Calculated properties

trigonal Fr2KI3 (space group P-3m1), ordering with P3m1 symmetry, 33% of pairs unlike by PBEsol -> ΔE relative to the P-3m1 ordered structure (33% unlike pairs) -0.009 meV/atom
monoclinic ScAuGa (space group C2/m) by PBEsol -> atomic volume 18.1 A^3/atom